GGA-PBEsol gives Ti2CSi (space group R-3m) an E_f of -0.80 eV atom⁻¹.

PET-OMat-S (machine-learned potential) predicts that matlockite-type BaFBr (space group P4/nmm) (+1.2% uniaxial strain along [110]) has a strain energy of 0.489 meV/atom and a longitudinal stress in uniaxial tension (+) or compression (−) of 0.497 GPa.

SevenNet-l3i5 (machine-learned potential) predicts that Rh3Co3Al2 (space group P-6m2) has an elastic tensor component C44 of 43.94 GPa.

GGA-PBEsol predicts that Hf2TaCN2 (space group Pm) (on the lattice of Hf2ZrCN2) has an electronic density of states near the Fermi level (within about 0.4 eV) of 0.291 states/eV per atom.

MACE-MPA-0 (machine-learned potential) predicts that Eu3Ni4In4 (space group I-43m) has an atomic volume of 22.5 Å³ per atom.

GGA-PBE gives Sc2CN (space group R-3m) an electronic density of states near the Fermi level (within about 0.2 eV) of 0.506 states/eV per atom, a Fermi velocity averaged over the Fermi surface of 4.115 10⁵ m/s, a G_VRH of 92.72 GPa, an E_VRH of 236.1 GPa, an elastic tensor component C11 of 282.6 GPa and an elastic tensor component C12 of 134.8 GPa.

GGA-PBE predicts that Cu3Au-type MnNi3 (remark: doubtful) has a Fermi velocity averaged over the Fermi surface of 2.637 10⁵ m/s.

GGA-PBE predicts that Li2TaNbO6 (space group R-3) (+1.5% uniaxial strain along [0001]) has a strain energy of 1.567 meV/atom and a longitudinal stress in uniaxial tension (+) or compression (−) of 3.271 GPa.

PBE+D3 predicts that Sr3NCl3 (space group Pm-3m) has a refractive index difference ne − no of 0.000.

GGA-PBE gives Ru2Co2PtAl5 (space group P4mm) (+2.4% uniaxial strain along [001], other dimensions held) a computed band gap of 0.00 eV.

As measured, SiO2 (amorphous, fused silica) has a band gap of 8.9 eV. GGA-PBEsol gives beta-quartz SiO2 a computed band gap of 5.56 eV.

HSE gives YAlS3 (space group R-3c) (at 2.5 GPa) a computed band gap of 2.28 eV.

PET-OMat-S (machine-learned potential) predicts that TiTa2Al9 (space group Fmmm) (+1% biaxial strain in the (001) plane) has a strain energy of 2.877 meV/atom and a ⟨σ∥⟩ (tension positive) of 2.855 GPa.

GGA-PBEsol gives LaNi2Zn (space group P6_3/mmc) (-2.4% biaxial strain in the (0001) plane) an electronic density of states near the Fermi level (within about 0.4 eV) of 0.608 states/eV per atom, a strain energy of 11.55 meV/atom and a ⟨σ∥⟩ (tension positive) of -5.059 GPa.

GLLB-SC predicts that CaCdZnS3 (space group P3m1) has a hole effective mass (harmonic mean over directions) of 0.761 m_0.

GGA-PBE gives Sn3Si3C2Ge4 (space group Pmm2) an electronic density of states near the Fermi level (within about 0.4 eV) of 0.145 states/eV per atom.

GGA-PBE predicts that BaSrZr2S6 (space group P-6m2) (at 0.5 GPa) has a computed band gap of 0.00 eV.

GGA-PBE gives NaCuO (space group P4/mmm) a density ρ of 3.855 g/cm^3, a mean nearest-neighbor separation of 2.034 Å, an a of 3.484 Å, a cell length c of 3.639 Å and a mean bond length between the Na site and its 2 nearest neighbours of 2.464 Å.

LDA predicts that W2SbP2 (space group P6_3/mmc) has an electronic density of states near the Fermi level (within about 0.2 eV) of 0.691 states/eV per atom.

PBE+D3(BJ) predicts that HfSSe (space group P3m1) (P3m1 order with 50% unlike pairs) has a relative energy vs. the P3m1 ordering with 25% heteroatomic pairs of -2.542 meV/atom.

PET-MAD-S 1.6+D3(BJ) (machine-learned potential) predicts that Rb2NaYF6 (space group Fm-3m) (on the lattice of Cs2NaYF6) has a bulk modulus B0 of 29 GPa.

SevenNet-0 (machine-learned potential) predicts that Cu2GaInO4 (space group P-3m1) (remark: without LO-TO splitting) has an ω_max(Γ) of 719 cm-1.

GGA-PBEsol gives HfSnS4 (space group P-4m2) an E_f of -0.81 eV atom⁻¹.

EAM (force field) gives Fe2Co3Ni3 (space group P4mm) (remark: without LO-TO splitting) an ω_max(Γ) of 310 cm-1.